Simulation summary

- single H2O inserted into amorphous In-Ga-Zn oxide (4:1:1 cation ratio) as an intact molecule or an OH pair, at a site beside a void where it rests at charge 0 as two hydroxyls, with O bonded to In at 2.29 Å, In at 2.30 Å, In at 2.36 Å, and O bonded to In at 2.16 Å, In at 2.26 Å, In at 2.29 Å, Fermi level at the conduction band minimum, against water vapour: HSE06 (relaxed in HSE06) (remark: a learned potential made the glass; not checked against measurements, and a related check on crystals missed; without dispersion; one site in one model; includes a lasting rearrangement of the glass) formation energy of the defect in the 0 charge state -1.15 eV
- 3C-SiC (F-43m) with Bi on 3.7% of the C sites (1.8×10²¹ cm⁻³), periodic array of neutral dopants, at the undoped r2SCAN lattice, no spin-orbit coupling: TASK on r2SCAN geometries (remark: not checked against measurements) E_F − E_C (undoped host with the same number of electrons in jellium) 0.766 eV
- hexagonal cobalt (P6_3/mmc, No. 194), N bound to a monovacancy, FM order, 5 Co around N, vacancy creation included, N from NH3 decomposition with H2 evolution: PBEsol on rescaled RPBE geometries (remark: not checked against measurements) dissolution energy neglecting zero-point vibrations 2.94 eV, ZPE-corrected solution energy (ZPE from RPBE) 2.53 eV
- amorphous In-Ga-Zn oxide (In:Ga:Zn = 2:2:1), In atom (with a share of the trapped electrons; neighbours O at 2.16, 2.17, 2.26 and 2.27 Å; nearest metal In at 2.79 Å; 3.98 Å from the defect) at interstitial H (charge -1; as a hydroxyl; nearest metals Zn at 2.4 Å, Zn at 2.5 Å, In at 2.8 Å, In at 2.9 Å and In at 2.9 Å): r2SCAN ΔSCF (remark: not checked against measurements; a learned potential made the glass; metals trap two of the electrons, and in HSE06 such forms are almost never as stable as charge +1; includes a lasting rearrangement of the glass; without the cell's charged background, about 0.2 eV higher per unit of positive charge) core-electron binding energy shift ΔCEBE of In 3d from the In mean in the defect-free film -0.42 eV
- O-elimination step cyclo[C(CO)CHCHCHCH]* → cyclo[C(C)CHCHCHCH]* + O* on an Rh(211) slab: rev-vdW-DF2 stretched O-C bond length in the TS geometry (bond breaking) 1.99 Å, magnitude of the imaginary vibrational wavenumber at the saddle point, slab kept rigid 368 cm⁻¹, Bader charge on the adsorbate in the transition state (net) -1.00 e, zero-point vibrational energy correction to the forward reaction barrier -0.06 eV
- amorphous Si3N4 surface with 4.3 NH2 nm⁻² and 4.3 NH nm⁻², HfI4 adsorbed on a full inhibitor layer of butanal (bound by butanal → C4H8O*; 0.9 per nm²), 1.16 nm² surface unit cell: r2SCAN+rVV10 (remark: one patch of a glass that a learned potential made; the slab has a lower form) shortest Hf–N distance between the molecule and the surface (Hf in the molecule, N in the surface) 2.30 Å, precursor Hf height above the top non-hydrogen atom of the undisturbed layer -2.7 Å, net QTAIM (Bader) charge of the adsorbed species -0.04 e
- gas-phase dissociative electron attachment e⁻ + GaH(NMe3) → GaH⁻ + NMe3: CCSD(T)//ωB97X-D3(BJ) (remark: not checked against measurements) reaction threshold energy from thermochemistry at 0 K 0.51 eV
- cyclo[C(CH2)CHCHCHCHCH](ads) + O(ads) → cyclo[C(CH)CHCHCHCHCH](ads) + OH(ads) on Mo(110): harmonic transition-state theory on r2SCAN+rVV10//rev-vdW-DF2 (remark: the same calculation in rev-vdW-DF2 missed its lab check on barriers) log10 of the forward rate constant in site⁻¹ s⁻¹ at 200 °C and unit coverages -2.8, log10 of the forward rate constant in site⁻¹ s⁻¹ at 300 °C and unit coverages -0.1, log10 of the forward rate constant in site⁻¹ s⁻¹ at 400 °C and unit coverages 1.8, log10 of the site-normalized backward rate constant in s⁻¹ at unit coverages, 300 °C 8.9
- theta-copper dialuminide (I4/mcm, No. 140), Ge_{Al}: DFT (PBEsol) (remark: not checked against measurements) change in defect formation energy at -1.5% volumetric strain under hydrostatic deformation 10 meV, change in defect formation energy at +1.5% volumetric strain under hydrostatic deformation -9 meV, change in defect formation energy at -2% biaxial strain in the (001) plane -12 meV, change in defect formation energy at +2% biaxial strain in the (001) plane 35 meV, strain-induced shift in formation energy, uniaxial stress along [100], ε = -1% -4 meV, strain-induced shift in formation energy, uniaxial stress along [100], ε = +1% 7 meV
- α-Al2O3 (R-3c), interstitial O next to interstitial O, in its lowest form at each charge: DD-r2SCAN (remark: the supercell may bias an open shell's anisotropy; not checked against measurements) lowest diagonal component of the elastic dipole tensor in its principal axes, for charge state +1 and a Fermi level at the valence band edge (positive if it swells the crystal) 27.5 eV, intermediate principal value of the elastic dipole tensor (positive = expansive) for charge state +1, Fermi level at the VBM 32.1 eV, largest principal elastic dipole component, q = +1, Fermi level referenced to and set at the VBM (positive sign for lattice dilation) 42.2 eV
- gas-phase ligand exchange between CuCl and Zn(C2H5)2 to form Cu(C2H5) and Zn(C2H5)Cl: ωB97X-D3(BJ) length of the newly formed Cu–C bond in the first product 1.92 Å, Cu-C Mayer BO (bond formed, product 1) 1.09, Hirshfeld partial charge on the Cu atom of the first product 0.26 e, newly formed Zn–Cl bond distance in product 2 2.11 Å, BO_Mayer(Zn–Cl) of the new bond in product 2 1.02, charge on the zinc centre in the second product by Hirshfeld partitioning 0.50 e
- gas-phase dissociative ionization e⁻ + i-C3F7I → i-C3F7 + I⁺ + 2 e⁻, parent molecule: heptafluoro-2-iodopropane: B2GP-PLYP-D3(BJ)//ωB97X-D3(BJ) (remark: this method's mean absolute error is over its lab check's limit) reaction threshold energy from thermochemistry at 0 K 12.34 eV
- wurtzite GaN alloyed with Y at 16.7% of the cation sites, (0001) monodomain film, in-plane biaxial strain +3%, a single quasi-random Ga40Y8N48 configuration: DFT (r2SCAN) (remark: the same calculation in r2SCAN+rVV10 missed its lab check) d33,f (clamped film, out-of-plane) 7.32 pm/V
- Zr3Cu4Ge2 (P-62m), r2SCAN structure: r2SCAN + Boltzmann transport with a constant mean free path (remark: this method missed its lab check) apparent charge-carrier density from the modulus of the mean Hall constant at 295 K 0.620 ×10²² cm⁻³, 295 K Hall mobility per nm of MFP 3.03 cm²/Vs
- GaAs (F-43m) with Si on 1.56% of the As sites (3.4×10²⁰ cm⁻³), periodic array of neutral dopants, at the undoped r2SCAN lattice, no spin-orbit coupling: TASK on r2SCAN geometries (remark: not checked against measurements) cell volume times rms matrix element of the dopant potential between valence states separated by 0.48 Å⁻¹ and lying 0.20 eV from the band edge 57 eV Å³
- free-standing (110) slab of monoclinic (P21/c) ZrO2 with 8 cation layers, 3 O removed per 39 Å² of each surface, with 2 F added in place of each: r2SCAN on r2SCAN+rVV10 geometries (remark: not checked against measurements) surface formation energy (mean of both faces, relative to the crystal and free HF and H2O at 0 K) -0.9 J m⁻², formation energy relative to bulk monoclinic P21/c and gas-phase HF and H2O at 0 K -271.8 meV per cation, reaction energy relative to the bare film per O replaced by 2 F, consuming HF and releasing H2O (negative if favorable) -1.921 eV, size of the vacuum-level shift from one face to the other 0.00 eV